Simulation summary

Task: estimate the HSE06 at r2SCAN's lattice result for a Cd-site vacancy paired with a Cl-on-Te substitution in zincblende cadmium telluride (F-43m, no. 216) (charge -1, C3v symmetry).
Answer: mean Cl–Cd distance over 3 neighbors of the defect Cl atom in a 64-site cell with one k-point 2.761 Å